DFT results

According to HSE06 with spin–orbit coupling, the In$_{0.3125}$Ga$_{0.6875}$As/In$_{0.1875}$Ga$_{0.8125}$As$_{0.75}$Sb$_{0.25}$ interface, pseudomorphic on GaAs(001) has an electron barrier from the first layer into the second of 0.178 eV, a hole barrier from the first layer into the second of -0.331 eV, a calculated first layer's gap of 0.878 eV and a calculated second layer's gap of 0.726 eV.

According to r2SCAN+rVV10 with HSE06 band edges, hexagonal Nb$_3$Te$_4$ (11$\bar{2}$0)/trigonal InSiTe$_3$ (0001) (remark: this method failed a lab check: a barrier's change between two metals on one substrate) has an electron barrier of 0.0831 eV and a hole barrier of 0.790 eV.

At the r2SCAN+rVV10 level, Cmc21 WP2(010) on P63/mmc InSe(0001) shows a shortest distance across of 3.26 Å and an interface dipole of 0.196 eV.

At the r2SCAN+rVV10 level, the cubic CoSi (111)/orthorhombic BaI$_2$ (001) interface (remark: this method failed a lab check: work of separation) shows a work of separation of 0.859 J/m².